Crystal	Symmetry	System	Method	Remark	Result
V2MoO6	P4_2/mnm	(001) face, d_slab = 8.2 Å	PBEsol+DMFT	-	largest persistent d-electron local moment in the paramagnet 0.510 μ_B; largest instantaneous d-shell moment m_inst 1.671 μ_B; ratio of the quasiparticle effective mass to the band mass 1.529
Co4InS8	F-43m	neutral Co-on-S antisite (3-fold site), 26-atom cell	DFT (r2SCAN)	-	DOS within ~0.4 eV of EF 0.557 states/eV per atom; spin polarisation near the Fermi level -7.11 %; total spin magnetic moment of the cell 2.249 μ_B; maximum local spin moment 2.058 μ_B
CdSnO3	P21/m	(010) surface, 9.8 Å film	SG4	-	conduction band minimum below the vacuum level 4.83 eV
Sr3YPt8	Cm	neutral Pt vacancy defect (VPt) (site 4 of 4), supercell of 36 atoms	r2SCAN+SOC	-	DOS within ~0.4 eV of EF 0.562 states/eV per atom
Pt3Te2	R32	(10-11) face, d_slab = 14.1 Å	DFT-LDA	-	workfunction 4.78 eV
dittmarite-type KH2MnPO5	-	(100) face, d_slab = 5.7 Å	hybrid DFT (HSE06)	not the ground state	magnetic moment 0.50 μB/atom
Ge9Si5	Imm2	B substituting for Ge (site 1 of 9), 1 in 18	DFT (PBEsol)	-	substitution energy E_sub 0.84 eV
Ti2NiAl	I4/mmm	(100) face, d_slab = 6.2 Å	HSEsol	-	DOS within ~0.2 eV of EF 0.661 states/eV per atom
MgSc5Ni4	P4/mmm	-	HISS	-	DOS within ~0.2 eV of EF 0.485 states/eV per atom
La3Rh2In3	C2/m	-	DFT (PBEsol)	-	average volume per atom 25.1 Å³ per atom
Ca4Cu	P-1	Li substitutional on Cu (LiCu), sublattice concentration 1/6	DFT (r2SCAN)	-	DOS within ~0.4 eV of EF 0.919 states/eV per atom
Ti3Hf2C2N3	R-3m	-	hybrid DFT (HSE06)	-	DOS within ~0.4 eV of EF 0.247 states/eV per atom
Co3Pt5	P4/mmm	Pd substituting for Pt (site 3 of 3), 20% Pd	HSE12s	-	DOS within ~0.4 eV of EF 0.309 states/eV per atom; spin polarisation near the Fermi level -14.29 %; total spin magnetic moment of the cell 8.483 μ_B; maximum local spin moment 2.640 μ_B
MnRuNiAl	F-43m	neutral Ni-on-Mn antisite, 32-atom cell	DFT (r2SCAN)	-	DOS within ~0.4 eV of EF 0.490 states/eV per atom; spin polarisation near the Fermi level 66.09 %; total spin magnetic moment of the cell 31.01 μ_B; maximum local spin moment 3.530 μ_B
HfZr2N	R-3m	-	hybrid DFT (HSE06)	doubtful: it includes the strain energy of another functional's geometry	heat of formation -0.93 eV atom⁻¹
ZnTiO3	P-1	(110) surface, 11.7 Å film	DFT-LDA	-	valence band maximum below the vacuum level 6.29 eV